First-principles data

Within r2SCAN, the strontium platinum silicide SrPt$_{3}$Si$_{2}$ (space group P6$_{3}$/mmc) is found to have a per-atom electron population of the occupied Pt(5d) states of 9.0, an occupied Pt 5d band center relative to the Fermi level of -4.03 eV, a per-atom electron population of the occupied Si(3p) states of 3.0 and an occupied Si 3p band center relative to the Fermi level of -4.21 eV.
Within r2SCAN, the lanthanum nickel iridium silicide La$_{2}$Ni$_{3}$IrSi$_{4}$ (space group P4mm) is found to have a per-atom electron population of the occupied La(5d) states of 2.3, an occupied La 5d band center relative to the Fermi level of -2.94 eV, a per-atom electron population of the occupied La(4f) states of 0.2, an occupied La 4f band center relative to the Fermi level of -2.03 eV, a per-atom electron population of the occupied Ni(3d) states of 8.9 and an occupied Ni 3d band center relative to the Fermi level of -2.14 eV.
Within r2SCAN, NbO$_{12}$P$_{2}$SY (space group Cc) is found to have a per-atom electron population of the occupied S(3p) states of 1.2, a sulfur 3p band centre (filled states only, valence band top at zero) of -6.82 eV, a per-atom electron population of the occupied O(2p) states of 4.9 and an oxygen 2p band centre (filled states only, valence band top at zero) of -3.08 eV.
Within r2SCAN, GdCmS3 (space group Pnma) is found to have a per-atom electron population of the occupied Gd(5d) states of 1.8, a per-atom electron population of the occupied Gd(4f) states of 7.1, a gadolinium 4f band centre (filled states only, valence band top at zero) of -4.27 eV, a Cm 6d orbital occupancy per atom of 1.9, a Cm 5f orbital occupancy per atom of 7.1 and an occupied Cm 5f band center relative to the VBM of -2.66 eV.
Rb2ReBr5Cl (space group I4mm) was studied in r2SCAN+rVV10, where its per-atom electron population of the occupied Rb(4p) states equals 6.0, its rubidium 4p band centre (filled states only, valence band top at zero) equals -9.93 eV, its per-atom electron population of the occupied Re(5d) states equals 5.1, its rhenium 5d band centre (filled states only, valence band top at zero) equals -2.89 eV, its per-atom electron population of the occupied Br(4p) states equals 5.4 and its bromine 4p band centre (filled states only, valence band top at zero) equals -2.29 eV.
the barium platinum zinc germanide Ba$_{2}$Pt$_{4}$ZnGe$_{3}$ (space group P$\bar{4}$m2) was studied in r2SCAN, where its per-atom electron population of the occupied Ge(4s) states equals 1.6, its occupied Ge 4s band center relative to the Fermi level equals -8.76 eV, its per-atom electron population of the occupied Ge(4p) states equals 3.1 and its occupied Ge 4p band center relative to the Fermi level equals -3.47 eV.
Within r2SCAN, the Ca-Y compound CaY$_{7}$ (space group Fm$\bar{3}$m) is found to have a per-atom electron population of the occupied Y(4d) states of 2.1 and an occupied Y 4d band center relative to the Fermi level of -0.91 eV.
the cesium promethium erbium sulfide Cs$_{3}$PmEr$_{2}$S$_{6}$ (space group C2/m) was studied in r2SCAN+rVV10, where its per-atom electron population of the occupied Cs(5p) states equals 5.9, its cesium 5p band centre (filled states only, valence band top at zero) equals -7.99 eV, its per-atom electron population of the occupied Pm(5d) states equals 1.8, its per-atom electron population of the occupied Er(5d) states equals 1.8, its per-atom electron population of the occupied S(3p) states equals 4.9 and its sulfur 3p band centre (filled states only, valence band top at zero) equals -1.37 eV.
Within r2SCAN, Fe$_{2}$S$_{3}$Sb (space group Pm) is found to have a per-atom electron population of the occupied S(3p) states of 4.5 and an occupied S 3p band center relative to the Fermi level of -4.39 eV.
Within r2SCAN, salt of tartar (space group P6$_{3}$/mmc) is found to have a per-atom electron population of the occupied K(3p) states of 6.0, a potassium 3p band centre (filled states only, valence band top at zero) of -12.43 eV, a per-atom electron population of the occupied C(2p) states of 1.4, a carbon 2p band centre (filled states only, valence band top at zero) of -5.79 eV, a per-atom electron population of the occupied O(2p) states of 4.8 and an oxygen 2p band centre (filled states only, valence band top at zero) of -2.88 eV.
the Mn-Pd-Pt compound Mn$_{2}$PdPt$_{3}$ (space group Pmc2$_{1}$) was studied in r2SCAN, where its per-atom electron population of the occupied Mn(3d) states equals 5.4, its occupied Mn 3d band center relative to the Fermi level equals -3.18 eV, its per-atom electron population of the occupied Pd(4d) states equals 9.4, its occupied Pd 4d band center relative to the Fermi level equals -3.01 eV, its per-atom electron population of the occupied Pt(5d) states equals 9.1 and its occupied Pt 5d band center relative to the Fermi level equals -3.37 eV.
Within r2SCAN+U, iron(II) diphosphate (space group P$\bar{1}$) is found to have a per-atom electron population of the occupied Fe(3d) states of 6.2, an iron 3d band centre (filled states only, valence band top at zero) of -3.22 eV, a per-atom electron population of the occupied P(3p) states of 0.9, a phosphorus 3p band centre (filled states only, valence band top at zero) of -6.87 eV, a per-atom electron population of the occupied O(2p) states of 4.9 and an oxygen 2p band centre (filled states only, valence band top at zero) of -4.70 eV.
Within r2SCAN+rVV10, C$_{8}$H$_{6}$Cl$_{2}$CuN$_{2}$ (space group C2/m) is found to have a per-atom electron population of the occupied Cu(3d) states of 9.3, a copper 3d band centre (filled states only, valence band top at zero) of -2.12 eV, a per-atom electron population of the occupied C(2p) states of 2.7, a carbon 2p band centre (filled states only, valence band top at zero) of -5.11 eV, a per-atom electron population of the occupied N(2p) states of 3.5 and a nitrogen 2p band centre (filled states only, valence band top at zero) of -5.46 eV.
As$_{2}$O$_{8}$PuTl (space group C2/m) was studied in r2SCAN+U, where its per-atom electron population of the occupied O(2p) states equals 4.8 and its oxygen 2p band centre (filled states only, valence band top at zero) equals -2.52 eV.
TlHgBr2F (space group P21/m) was studied in r2SCAN+rVV10, where its per-atom electron population of the occupied Br(4p) states equals 5.5, its bromine 4p band centre (filled states only, valence band top at zero) equals -1.83 eV, its per-atom electron population of the occupied F(2p) states equals 5.6 and its fluorine 2p band centre (filled states only, valence band top at zero) equals -3.06 eV.
LiClO$_{4}$·3H$_{2}$O (space group P6$_{3}$mc) was studied in r2SCAN+rVV10, where its per-atom electron population of the occupied H(1s) states equals 0.4, its hydrogen 1s band centre (filled states only, valence band top at zero) equals -6.18 eV, its per-atom electron population of the occupied Cl(3p) states equals 1.4, its chlorine 3p band centre (filled states only, valence band top at zero) equals -7.18 eV, its per-atom electron population of the occupied O(2p) states equals 4.9 and its oxygen 2p band centre (filled states only, valence band top at zero) equals -2.78 eV.
the scandium vanadium oxide ScVO$_{3}$ (space group Pnma) was studied in r2SCAN+U, where its per-atom electron population of the occupied Sc(3d) states equals 1.2, its scandium 3d band centre (filled states only, valence band top at zero) equals -4.61 eV, its per-atom electron population of the occupied V(3d) states equals 3.1, its vanadium 3d band centre (filled states only, valence band top at zero) equals -2.41 eV, its per-atom electron population of the occupied O(2p) states equals 5.0 and its oxygen 2p band centre (filled states only, valence band top at zero) equals -4.33 eV.
the La-Sc-Al compound LaSc$_{2}$Al$_{3}$ (space group P4/mmm) was studied in r2SCAN, where its per-atom electron population of the occupied Al(3p) states equals 2.2 and its occupied Al 3p band center relative to the Fermi level equals -2.34 eV.
the yttrium niobium manganese silicide Y$_{2}$NbMnSi$_{2}$ (space group P$\bar{4}$m2) was studied in r2SCAN, where its per-atom electron population of the occupied Y(4d) states equals 2.1, its occupied Y 4d band center relative to the Fermi level equals -1.94 eV, its per-atom electron population of the occupied Nb(4d) states equals 4.4, its occupied Nb 4d band center relative to the Fermi level equals -2.12 eV, its per-atom electron population of the occupied Mn(3d) states equals 5.6 and its occupied Mn 3d band center relative to the Fermi level equals -2.62 eV.
Within r2SCAN, the Ba-Rh-Ir-Sn compound Ba$_{2}$Rh$_{3}$IrSn$_{4}$ (space group P$\bar{4}$m2) is found to have a per-atom electron population of the occupied Ba(5p) states of 6.0, an occupied Ba 5p band center relative to the Fermi level of -13.33 eV, a per-atom electron population of the occupied Rh(4d) states of 8.6, an occupied Rh 4d band center relative to the Fermi level of -2.23 eV, a per-atom electron population of the occupied Ir(5d) states of 8.3 and an occupied Ir 5d band center relative to the Fermi level of -2.54 eV.
the Cr-Rh-Pd compound CrRh$_{2}$Pd (space group R$\bar{3}$m) was studied in r2SCAN, where its per-atom electron population of the occupied Cr(3d) states equals 4.9, its occupied Cr 3d band center relative to the Fermi level equals -2.26 eV, its per-atom electron population of the occupied Rh(4d) states equals 8.2, its occupied Rh 4d band center relative to the Fermi level equals -2.83 eV, its per-atom electron population of the occupied Pd(4d) states equals 9.3 and its occupied Pd 4d band center relative to the Fermi level equals -2.76 eV.
Within r2SCAN, MgCo6Ge6 (space group Immm) is found to have a per-atom electron population of the occupied Co(3d) states of 8.0, an occupied Co 3d band center relative to the Fermi level of -1.80 eV, a per-atom electron population of the occupied Ge(4s) states of 1.5, an occupied Ge 4s band center relative to the Fermi level of -9.29 eV, a per-atom electron population of the occupied Ge(4p) states of 3.0 and an occupied Ge 4p band center relative to the Fermi level of -4.25 eV.
the Rh-Cu-Ag-Zn compound RhCuAgZn (space group F$\bar{4}$3m) was studied in r2SCAN, where its per-atom electron population of the occupied Rh(4d) states equals 8.8, its occupied Rh 4d band center relative to the Fermi level equals -2.01 eV, its per-atom electron population of the occupied Cu(3d) states equals 9.8, its occupied Cu 3d band center relative to the Fermi level equals -2.52 eV, its per-atom electron population of the occupied Ag(4d) states equals 9.8 and its occupied Ag 4d band center relative to the Fermi level equals -5.34 eV.
Within r2SCAN, the Ti-Ni-Pd-Zn compound TiNiPdZn (space group I$\bar{4}$m2) is found to have a per-atom electron population of the occupied Ti(3d) states of 3.0, an occupied Ti 3d band center relative to the Fermi level of -2.54 eV, a per-atom electron population of the occupied Ni(3d) states of 8.9, an occupied Ni 3d band center relative to the Fermi level of -2.34 eV, a per-atom electron population of the occupied Pd(4d) states of 9.3 and an occupied Pd 4d band center relative to the Fermi level of -4.41 eV.
Within r2SCAN+rVV10, PbInCl3 (space group R-3) is found to have a per-atom electron population of the occupied Pb(6s) states of 2.0, a lead 6s band centre (filled states only, valence band top at zero) of -7.09 eV, a per-atom electron population of the occupied Pb(6p) states of 1.2, a per-atom electron population of the occupied In(5s) states of 1.8, an indium 5s band centre (filled states only, valence band top at zero) of -2.27 eV and a per-atom electron population of the occupied In(5p) states of 0.9.
Within r2SCAN, Eu$_{3}$O$_{7}$Sb (space group Cmcm) is found to have a per-atom electron population of the occupied Eu(5d) states of 1.1, a europium 5d band centre (filled states only, valence band top at zero) of -3.18 eV, a per-atom electron population of the occupied Eu(4f) states of 6.2, a europium 4f band centre (filled states only, valence band top at zero) of -1.21 eV, a per-atom electron population of the occupied Sb(5s) states of 0.7 and an antimony 5s band centre (filled states only, valence band top at zero) of -8.50 eV.
Within r2SCAN, In7Sn (space group Fm-3m) is found to have a per-atom electron population of the occupied In(5s) states of 1.3, an occupied In 5s band center relative to the Fermi level of -4.43 eV, a per-atom electron population of the occupied In(5p) states of 1.7, an occupied In 5p band center relative to the Fermi level of -3.71 eV, a per-atom electron population of the occupied Sn(5s) states of 1.6 and an occupied Sn 5s band center relative to the Fermi level of -6.41 eV.
Within r2SCAN+rVV10, C13H15NOS2 (space group P21) is found to have a per-atom electron population of the occupied N(2p) states of 3.3, a nitrogen 2p band centre (filled states only, valence band top at zero) of -6.01 eV, a per-atom electron population of the occupied S(3p) states of 4.1 and a sulfur 3p band centre (filled states only, valence band top at zero) of -2.10 eV.
Within r2SCAN+U, Cl$_{2}$Cu$_{3}$F$_{6}$Ti (space group P$\bar{1}$) is found to have a per-atom electron population of the occupied F(2p) states of 5.6 and a fluorine 2p band centre (filled states only, valence band top at zero) of -5.32 eV.
Within r2SCAN, strontium bismuth tantalum oxide (space group I4/mmm) is found to have a per-atom electron population of the occupied Bi(6s) states of 1.8, a bismuth 6s band centre (filled states only, valence band top at zero) of -8.76 eV, a per-atom electron population of the occupied Bi(6p) states of 1.3, a bismuth 6p band centre (filled states only, valence band top at zero) of -3.67 eV, a per-atom electron population of the occupied Ta(5d) states of 2.3 and a tantalum 5d band centre (filled states only, valence band top at zero) of -3.88 eV.
Within r2SCAN+rVV10, CsRb2AsBr6 (space group P21/c, monoclinic) is found to have a per-atom electron population of the occupied As(4p) states of 2.3, a per-atom electron population of the occupied Br(4p) states of 5.5 and a bromine 4p band centre (filled states only, valence band top at zero) of -1.29 eV.
Within r2SCAN, LiAg3O2 (space group Ibam) is found to have a per-atom electron population of the occupied Ag(4d) states of 9.7, a silver 4d band centre (filled states only, valence band top at zero) of -3.70 eV, a per-atom electron population of the occupied O(2p) states of 5.1 and an oxygen 2p band centre (filled states only, valence band top at zero) of -3.46 eV.